DFT results

According to PBE+D3(BJ), an atomically thin sheet of CrMn2O6 (chromium manganese oxide) (space group Cmce) (1 layer) has an energy of cleavage of 0.26 J/m2.